* Au3Ag3Al2 (P-62m): PET-OMat-S (machine-learned potential) (remark: without LO-TO splitting) maximum zone-center phonon frequency (no LO-TO splitting) 259 cm-1
* Ni₂AuIn₄ (R-3m): DFT (PBEsol) (remark: without LO-TO splitting) maximum zone-center phonon frequency (no LO-TO splitting) 192 cm-1
* Ag₃In₂Sn₂ (C2/m): DFT (PBEsol) (remark: without LO-TO splitting) maximum zone-center phonon frequency (no LO-TO splitting) 154 cm-1
* Co₅Pt₆Cu (Cmmm): EAM (force field) (remark: without LO-TO splitting) maximum zone-center phonon frequency (no LO-TO splitting) 244 cm-1